DFT results

[PBEsol+DMFT] RuAl8 (I4/mmm), (110) surface, 11.9 Å thin film: largest long-lived d-shell local moment in the paramagnetic state = 0.044 μ_B, largest unscreened (instantaneous) d-shell local moment = 1.407 μ_B, effective mass enhancement = 1.028
[PBEsol+DMFT] Pd3Ag (Pm-3m): largest long-lived d-shell local moment in the paramagnetic state = 0.093 μ_B, largest unscreened (instantaneous) d-shell local moment = 0.681 μ_B, effective mass enhancement = 1.188
[PBEsol+DMFT] Heusler MnFe2Si, Sb substitutional on Mn, substitution level 1/8: largest long-lived d-shell local moment in the paramagnetic state = 2.830 μ_B, largest unscreened (instantaneous) d-shell local moment = 3.133 μ_B
[PBEsol+DMFT] MgHfFe4 (F-43m), Ti substituting for Hf, 1 in 4: largest long-lived d-shell local moment in the paramagnetic state = 1.233 μ_B, largest unscreened (instantaneous) d-shell local moment = 2.112 μ_B
[PBEsol+DMFT] γ-trititanium pentaoxide (C2/c): largest long-lived d-shell local moment in the paramagnetic state = 0.422 μ_B, largest unscreened (instantaneous) d-shell local moment = 1.336 μ_B
[PBEsol+DMFT] Y2CoAl4Ge2, (001) thin film, thickness: approx. 10 Å, indexing: ordered cell: largest long-lived d-shell local moment in the paramagnetic state = 0.072 μ_B, largest unscreened (instantaneous) d-shell local moment = 1.309 μ_B, effective mass enhancement = 1.035
[PBEsol+DMFT] RuIr2Co (P4/mmm), (110) surface, 5.7 Å thin film: largest long-lived d-shell local moment in the paramagnetic state = 0.799 μ_B, largest unscreened (instantaneous) d-shell local moment = 1.657 μ_B, effective mass enhancement = 1.595
[PBEsol+DMFT] Hf4VS9Te (P3m1), neutral S vacancy (site 2 of 9), 45-atom supercell: largest long-lived d-shell local moment in the paramagnetic state = 1.620 μ_B, largest unscreened (instantaneous) d-shell local moment = 2.315 μ_B
[PBEsol+DMFT] SrMoNiP2 (I-4m2), (100) surface, 3.9 Å thin film: largest long-lived d-shell local moment in the paramagnetic state = 1.133 μ_B, largest unscreened (instantaneous) d-shell local moment = 2.052 μ_B
[PBEsol+DMFT] Ru7Co3 (P-6m2), Mn substituting for Co (site 1 of 2), 16.7% Mn: largest long-lived d-shell local moment in the paramagnetic state = 0.583 μ_B, largest unscreened (instantaneous) d-shell local moment = 2.235 μ_B
[PBEsol+DMFT] Co3Sn2Se2 (R-3m): largest long-lived d-shell local moment in the paramagnetic state = 0.249 μ_B, largest unscreened (instantaneous) d-shell local moment = 1.397 μ_B
[PBEsol+DMFT] Ti2Ge (I4/mcm), In substitutional on Ge, substitution level 1/8: largest long-lived d-shell local moment in the paramagnetic state = 0.124 μ_B, largest unscreened (instantaneous) d-shell local moment = 1.660 μ_B
[PBEsol+DMFT] rhombohedral lanthanum iron oxide: largest long-lived d-shell local moment in the paramagnetic state = 4.635 μ_B, largest unscreened (instantaneous) d-shell local moment = 4.668 μ_B
[PBEsol+DMFT] LiNbSe3 (R-3): largest long-lived d-shell local moment in the paramagnetic state = 0.023 μ_B, largest unscreened (instantaneous) d-shell local moment = 1.661 μ_B
[PBEsol+DMFT] MnFe2Al (I4/mmm), Ag substitutional on Mn, substitution level 1/8: largest long-lived d-shell local moment in the paramagnetic state = 2.380 μ_B, largest unscreened (instantaneous) d-shell local moment = 2.827 μ_B
[PBEsol+DMFT] TiCr3C2N2 (C2/m): largest long-lived d-shell local moment in the paramagnetic state = 0.314 μ_B, largest unscreened (instantaneous) d-shell local moment = 1.920 μ_B, effective mass enhancement = 1.397
[PBEsol+DMFT] NbCrP (P-62m), (10-10) surface, 5.5 Å thin film: largest long-lived d-shell local moment in the paramagnetic state = 1.414 μ_B, largest unscreened (instantaneous) d-shell local moment = 2.453 μ_B, effective mass enhancement = 1.843
[PBEsol+DMFT] Ca2MnV2O8 (C2/m): largest long-lived d-shell local moment in the paramagnetic state = 2.927 μ_B, largest unscreened (instantaneous) d-shell local moment = 3.106 μ_B
[PBEsol+DMFT] YScIrNi (F-43m), (110) surface, 4.6 Å thin film: largest long-lived d-shell local moment in the paramagnetic state = 0.055 μ_B, largest unscreened (instantaneous) d-shell local moment = 0.982 μ_B, effective mass enhancement = 1.067
[PBEsol+DMFT] CrAl (Imma), neutral Cr vacancy, 36-atom supercell: largest long-lived d-shell local moment in the paramagnetic state = 1.618 μ_B, largest unscreened (instantaneous) d-shell local moment = 2.531 μ_B
[PBEsol+DMFT] FePt2 (I41/amd), (001) surface, 17.2 Å film: largest long-lived d-shell local moment in the paramagnetic state = 3.021 μ_B, largest unscreened (instantaneous) d-shell local moment = 3.133 μ_B
[PBEsol+DMFT] Co2ZrSi2 (I4/mmm), Cd substitutional on Co, 25% Cd doping: largest long-lived d-shell local moment in the paramagnetic state = 0.223 μ_B, largest unscreened (instantaneous) d-shell local moment = 1.365 μ_B
[PBEsol+DMFT] VHf2S6 (P-31m): largest long-lived d-shell local moment in the paramagnetic state = 1.059 μ_B, largest unscreened (instantaneous) d-shell local moment = 1.912 μ_B, effective mass enhancement = 1.965
[PBEsol+DMFT] H4MnPO5F (P-1), neutral H vacancy (site 3 of 4), 24-atom supercell: largest long-lived d-shell local moment in the paramagnetic state = 4.865 μ_B, largest unscreened (instantaneous) d-shell local moment = 4.878 μ_B
[PBEsol+DMFT] L12 Fe3Pt: largest long-lived d-shell local moment in the paramagnetic state = 1.933 μ_B, largest unscreened (instantaneous) d-shell local moment = 2.470 μ_B
[PBEsol+DMFT] Fe3Ni3Pt (I4mm): largest long-lived d-shell local moment in the paramagnetic state = 2.486 μ_B, largest unscreened (instantaneous) d-shell local moment = 2.718 μ_B
[PBEsol+DMFT] Cs2InCrCl6 (Fm-3m) (remark: not the ground state): largest long-lived d-shell local moment in the paramagnetic state = 3.146 μ_B, largest unscreened (instantaneous) d-shell local moment = 3.310 μ_B
[PBEsol+DMFT] Fe2CoSn (F-43m), In substitutional on Sn, substitution level 1/8: largest long-lived d-shell local moment in the paramagnetic state = 2.559 μ_B, largest unscreened (instantaneous) d-shell local moment = 2.759 μ_B
[PBEsol+DMFT] MoRh2Ni (Amm2): largest long-lived d-shell local moment in the paramagnetic state = 0.153 μ_B, largest unscreened (instantaneous) d-shell local moment = 1.800 μ_B, effective mass enhancement = 1.258
[PBEsol+DMFT] Co20Al3B6 (Fm-3m), Br substituting for B, 1 in 6: largest long-lived d-shell local moment in the paramagnetic state = 0.720 μ_B, largest unscreened (instantaneous) d-shell local moment = 1.561 μ_B
[PBEsol+DMFT] Ti6Cr2C3N5 (P1): largest long-lived d-shell local moment in the paramagnetic state = 1.848 μ_B, largest unscreened (instantaneous) d-shell local moment = 2.470 μ_B
[PBEsol+DMFT] distrontium copper trioxide (Sr2CuO3) (Immm): largest long-lived d-shell local moment in the paramagnetic state = 0.141 μ_B, largest unscreened (instantaneous) d-shell local moment = 0.759 μ_B